According to r²SCAN, of the electrons alone, at long wavelengths, MgHgZn₂Se₄ (I4̄2m, no. 121) has a refractive index of 2.549 and a birefringence Δn of 0.012. At the r²SCAN, of the electrons alone, at long wavelengths level, AgAuCl₄ (silver tetrachloroaurate) (C2/c, no. 15) shows a refractive index of 2.135 and a birefringence Δn of 0.403. According to r²SCAN, of the electrons alone, at long wavelengths, Sr4Al6O12Se (I-43m) has a refractive index of 1.660 and a birefringence Δn of 0.000. At the r²SCAN, of the electrons alone, at long wavelengths level, SrMg₂O₃ (Immm, no. 71) shows a refractive index of 1.809 and a birefringence Δn of 0.038. At the r²SCAN, of the electrons alone, at long wavelengths level, Cs₂Te₄O₉ (cesium tetratellurite) (I4̄2d, no. 122) shows a refractive index of 1.969 and a birefringence Δn of 0.003.